{"formula": "tetragonal HfZrAg", "sg": "I4mm, no. 107", "xc": "MS-PBEl", "ΔHf [eV/atom]": -0.16}